Boltzmann equation in r2SCAN+U predicts that V3NbO8 in #8 (remark: without scattering by spins) has a maximum-to-minimum directional phonon thermal conductivity ratio at 300 K from r²SCAN+U of 1.6, a r2SCAN+U phonon thermal conductivity at 300 K in the direction of poorest heat conduction of 5.22 W m-1 K-1 and a directionally averaged κL at 300 K (BTE, r2SCAN+U) of 6.48 W m-1 K-1.